We ran Stillinger-Weber (force field) on Cd6HgSe3Te4 (R3m) and found that its bulk modulus is 47 GPa.
When LaYMn2Ru2P4 (C222) is calculated with HSE06, the bulk modulus is 138 GPa.